Computed values

crystal, space group, case, method, result
CoMnLaSi2, I-4m2, "(0 0 1) surface, half a plane of La termination above Si", r²SCAN, moment within spheres of topmost atoms (Mn) 3.15 μB; moment within spheres of topmost atoms (Co) 1.39 μB
Mo4SrBa3O16, P1, "(0 1 1) surface, 2 O termination above 2 O and BaSrMo2, from the bulk band edges", HSE06, ionization potential 8.23 eV